LDA run on Sc2IrPtIn4 (Amm2), neutral Sc vacancy (next to 2 Ir), 24-atom cell finished: density of states N(E) averaged over approximately E_F ± 0.4 eV = 0.515 states/eV per atom
r2SCAN+D3(BJ) run on TiSbSe4 (C2/m), sheet, 1 layer finished: enthalpy of formation = -0.65 eV/atom
r2SCAN run on c-trihafnium tetranitride, Mo-for-Hf substitution (Mo_Hf), substitution level 1/12 finished: unit-cell edge length a = 6.678 Å, avg. dopant–NN distance (8 neighbors) = 2.286 Å, lattice volume change on a per-atom basis = -1.298 %
HSE06 run on Ti5NbC3N3 (P3m1), neutral N vacancy (V_N) (site 2 of 3), supercell size: 48 atoms, reference: pure elements (remark: doubtful: it includes the strain energy of another functional's geometry) finished: formation enthalpy = 1.69 eV
r2SCAN run on CrB-type zirconium monosilicide, Au-for-Si substitution (Au_Si), substitution level 1/12 finished: density of states N(E) averaged over approximately E_F ± 0.4 eV = 0.385 states/eV per atom
BEEF-vdW run on NiAl2 (I4/mmm), Zn substituting for Al (10-fold site), 1 in 20 (remark: doubtful: it includes the strain energy of another functional's geometry) finished: substitution energy E_sub = 0.82 eV
HISS run on FrCoF3 (P63/mmc), Fe-for-Co substitution (Fe_Co), substitution level 1/6 (remark: doubtful) finished: calculated largest E_g near the Fermi energy = 3.510 eV
GFN1-xTB (tight binding) run on Ge4Si9C (Cm), neutral Si vacancy (V_Si) (site 9 of 9), cell size N_atoms = 28 finished: density of states N(E) averaged over approximately E_F ± 0.4 eV = 0.265 states/eV per atom
r2SCAN+D3(BJ) run on GeSeTe (C2/m), 2D sheet, 2 layers thick finished: density of states N(E) averaged over approximately E_F ± 0.2 eV = 0.419 states/eV per atom
LDA run on mitrofanovite Pt3Te4 (R-3m), Al substituting for Pt (next to 3 Pt and 3 Te), 1 in 12 (remark: doubtful: it includes the strain energy of another functional's geometry) finished: substitution energy E_sub = 0.32 eV
HSE06 run on ordered Al0.5Ga0.5PTe2Se2 (P1) finished: calculated band-gap energy = 1.47 eV
r2SCAN run on Ba4AuGa (P4/mmm), Y substituting for Ba (next to 5 Ba and 4 Ga), 1 in 16 finished: unit-cell edge length a = 4.043 Å, length of lattice vector c = 15.38 Å, avg. dopant–NN distance (9 neighbors) = 3.557 Å, lattice volume change on a per-atom basis = -3.585 %